With rev-vdW-DF2, we obtain for adsorbed CH3NH2 on Al-terminated Al3Ti(110) (remark: this method missed its lab check on binding energies) a harmonic-oscillator adsorption free energy at 10 Pa, 200 °C of 0.20 eV, a harmonic-oscillator adsorption free energy at 10 Pa, 300 °C of 0.44 eV and a harmonic-oscillator adsorption free energy at 10 Pa, 400 °C of 0.68 eV.